At the r2SCAN with a full core hole level, an O atom (neighbours Ga at 1.86 Å (which has 5 O), Ga at 1.89 Å (5 O), In at 2.11 Å (6 O)) in a-InGaO (In:Ga = 1:5) (undefected host, quenched structure no. 4, broadening width 1 eV, energies corrected to reproduce the experimental peak in ZnO) (remark: such values missed their lab check; a learned potential made the glass) shows a photon energy at which the O K-edge absorption cross section first reaches 0.25 Mb of 532.30 eV, a spectral centroid E_c of the oxygen K-edge absorption in the range 528 to 548 eV of 539.26 eV, an O K-edge XANES peak energy (peak 1 of 3) of 534.5 eV, a photon energy of O K-edge absorption peak 2 of 3 of 540.6 eV and a photon energy at the 3rd of 3 O K-edge absorption maxima of 547.1 eV.

At the r2SCAN with a full core hole level, an O atom (neighbours Zn at 1.96 Å (which has 4 O), Zn at 1.98 Å (5 O), In at 2.13 Å (5 O), Zn at 2.23 Å (4 O)) in a-InZnO (In:Zn = 1:5) (undefected host, quenched structure no. 2, broadening width 1 eV, energies corrected to reproduce the experimental peak in ZnO) (remark: such values missed their lab check; a learned potential made the glass) shows a photon energy at which the O K-edge absorption cross section first reaches 0.25 Mb of 531.47 eV, a spectral centroid E_c of the oxygen K-edge absorption in the range 528 to 548 eV of 538.62 eV, an O K-edge XANES peak energy (peak 1 of 3) of 532.9 eV, a photon energy of O K-edge absorption peak 2 of 3 of 534.6 eV and a photon energy at the 3rd of 3 O K-edge absorption maxima of 544.0 eV.

According to LAK with a full core hole on r2SCAN geometries, an O atom (of a hydroxyl; neighbours Ga at 1.89 Å (which has 5 O), In at 2.27 Å (6 O), Ga at 2.31 Å (5 O); H at 1.002 Å; 1.0 Å from the defect) at interstitial H (charge +1; as a hydroxyl; nearest metals Ga at 2.5 Å, Ga at 2.6 Å, Ga at 2.7 Å, In at 2.8 Å and Zn at 2.8 Å) in non-crystalline InGaZnO4 formed by cooling at 270 kelvin per picosecond (1 eV smearing, energy calibration from the experimental ZnO peak position) (remark: such values missed their lab check; a learned potential made the glass) has a photon energy at which the O K-edge absorption cross section first reaches 0.25 Mb of 533.91 eV, a spectral centroid E_c of the oxygen K-edge absorption in the range 528 to 548 eV of 539.59 eV, an O K-edge XANES peak energy (peak 1 of 2) of 535.5 eV and a photon energy of O K-edge absorption peak 2 of 2 of 538.9 eV.

According to r2SCAN with half a core hole, an O atom (neighbours Ga at 1.84 Å (which has 4 O), Ga at 1.86 Å (4 O), Zn at 1.95 Å (4 O)) in a-GaZnO (Ga:Zn = 1:1) (undefected host, quenched structure no. 6, broadening width 1 eV, energies corrected to reproduce the experimental peak in ZnO) (remark: such values missed their lab check; a learned potential made the glass) has a photon energy at which the O K-edge absorption cross section first reaches 0.25 Mb of 532.97 eV, a spectral centroid E_c of the oxygen K-edge absorption in the range 528 to 548 eV of 539.14 eV and an E_peak of the O K-edge absorption (single peak) of 537.5 eV.

According to LAK with a full core hole on r2SCAN geometries, an O atom (of a hydroxyl; neighbours Zn at 1.94 Å (which has 4 O), Zn at 2.05 Å (4 O), Zn at 2.07 Å (4 O); H at 1.003 Å; 1.0 Å from the defect) at interstitial H (charge +1; as a hydroxyl; nearest metals Zn at 2.4 Å, Zn at 2.4 Å, Zn at 2.6 Å, Zn at 2.8 Å and Zn at 2.8 Å) in a-GaZnO (Ga:Zn = 1:5) (1 eV smearing, energy calibration from the experimental ZnO peak position) (remark: such values missed their lab check; a learned potential made the glass; includes a lasting rearrangement of the glass) has a photon energy at which the O K-edge absorption cross section first reaches 0.25 Mb of 533.85 eV, a spectral centroid E_c of the oxygen K-edge absorption in the range 528 to 548 eV of 539.51 eV and an E_peak of the O K-edge absorption (single peak) of 539.2 eV.

At the r2SCAN with a full core hole level, an O atom (neighbours Ga at 1.91 Å (which has 5 O), Ga at 1.93 Å (4 O), In at 2.21 Å (6 O), In at 2.35 Å (5 O); 2.06 Å from the defect) at an O vacancy (charge +2; the missing O was bonded to 1 In and 2 Ga; nearest metals In at 1.9 Å, Ga at 2.0 Å, Ga at 2.1 Å, In at 3.3 Å and In at 3.4 Å) in a-InGaO (In:Ga = 1:2) (1 eV smearing, energy calibration from the experimental ZnO peak position) (remark: such values missed their lab check; a learned potential made the glass; includes a lasting rearrangement of the glass) shows a photon energy at which the O K-edge absorption cross section first reaches 0.25 Mb of 532.57 eV, a spectral centroid E_c of the oxygen K-edge absorption in the range 528 to 548 eV of 538.58 eV, an O K-edge XANES peak energy (peak 1 of 2) of 534.6 eV and a photon energy of O K-edge absorption peak 2 of 2 of 536.8 eV.

According to r2SCAN with a full core hole, an O atom (neighbours Ga at 1.82 Å (which has 4 O), Zn at 1.91 Å (4 O), Ga at 1.92 Å (5 O)) in a-GaZnO (Ga:Zn = 5:1) (undefected host, quenched structure no. 4, broadening width 1 eV, energies corrected to reproduce the experimental peak in ZnO) (remark: such values missed their lab check; a learned potential made the glass) has a photon energy at which the O K-edge absorption cross section first reaches 0.25 Mb of 532.68 eV, a spectral centroid E_c of the oxygen K-edge absorption in the range 528 to 548 eV of 539.16 eV, an O K-edge XANES peak energy (peak 1 of 5) of 535.1 eV, a photon energy of O K-edge absorption peak 2 of 5 of 537.1 eV, a photon energy at the 3rd of 5 O K-edge absorption maxima of 539.6 eV and a photon energy of the 4th of 5 absorption maxima at the oxygen K edge of 541.6 eV.

At the LAK with a full core hole on r2SCAN geometries level, an O atom (neighbours Ga at 1.83 Å (which has 4 O), Ga at 1.85 Å (4 O), Zn at 1.96 Å (4 O)) in amorphous Ga-Zn oxide (Ga:Zn = 2:1) (defect-free, quenched sample 8, 1 eV broadening, energy scale calibrated to ZnO's measured peak) (remark: such values missed their lab check; a learned potential made the glass) shows a photon energy at which the O K-edge absorption cross section first reaches 0.25 Mb of 532.40 eV, a spectral centroid E_c of the oxygen K-edge absorption in the range 528 to 548 eV of 538.76 eV and an E_peak of the O K-edge absorption (single peak) of 535.0 eV.